Compound & Case & Theory & Largest harmonic vibrational wave number ν̃ [cm-1] \\
\hline
[In(H$_{2}$NSO$_{3}$)(H$_{2}$O)$_{5}$]²⁺(aq) & octahedral, singlet, ligand bound by 1 amide N; ligand, in any protonation state: sulfamate & B3LYP-D4/C-PCM with no outer waters & 3790 \\